According to PBE, SrScGe [I4/mmm] has a D$_{calc}$ of 4.11 g/cm^3, a signed distance to the hull of all other phases (positive above) of 65 meV atom⁻¹, a cohesive energy of 3.76 eV/atom and a DOS at E$_F$ of 0.40 per eV per atom. At the r2SCAN+rVV10 level, Ag$_2$CdGa$_4$Se$_8$ [P2] shows a D$_{calc}$ of 5.45 g/cm^3 and a cohesive energy of 3.36 eV/atom. According to HSE06+D3, CaPbHg3Cl12 [C2] has a D$_{calc}$ of 4.45 g/cm^3 and a signed distance to the hull of all other phases (positive above) of 55 meV atom⁻¹. According to r2SCAN, ZnGa$_7$Te$_8$ [R3m] has a D$_{calc}$ of 5.30 g/cm^3, a cohesive energy of 2.88 eV/atom and a DOS at E$_F$ of 0.195 per eV per atom. According to PBE, CsRh$_3$Pb$_5$ [P6/mmm] has a D$_{calc}$ of 8.76 g/cm^3, a signed distance to the hull of all other phases (positive above) of 8 meV atom⁻¹, a cohesive energy of 3.73 eV/atom and a DOS at E$_F$ of 0.77 per eV per atom. At the r2SCAN level, Li$_7$LaP$_2$ [R$\bar{3}$m] shows a D$_{calc}$ of 2.32 g/cm^3, a signed distance to the hull of all other phases (positive above) of 36 meV atom⁻¹, a cohesive energy of 2.83 eV/atom and a DOS at E$_F$ of 0.36 per eV per atom. According to r2SCAN+rVV10, InAlO3 [P63/mmc] has a D$_{calc}$ of 5.84 g/cm^3, a signed distance to the hull of all other phases (positive above) of 31 meV atom⁻¹ and a cohesive energy of 5.60 eV/atom. At the r2SCAN level, Y6Ag4Hg3O14 [P63/m] shows a D$_{calc}$ of 6.33 g/cm^3, a signed distance to the hull of all other phases (positive above) of 33 meV atom⁻¹ and a cohesive energy of 5.12 eV/atom.